Calculated properties

| compound | symmetry | system | method | remark | result |
|---|---|---|---|---|---|
| trigonal Mn₂Fe₅Co | P3m1, #156 | Zn_Mn (next to 6 Fe and 6 Mn), dopant: Zn, 12.5% | PBEsol | doubtful | DOS near E_F (about ±0.4 eV) 1.212 states/eV per atom; near-E_F spin polarization 8.07 %; cell spin magnetic moment 5.503 Bohr magnetons; largest atomic spin magnetic moment 1.419 Bohr magnetons |
| monoclinic BiIn₂SbTe₆ | Pm, #6 | two-dimensional (2D) nanosheet, 1 monolayer | r2SCAN+D4 | doubtful | ionization energy 5.1 eV |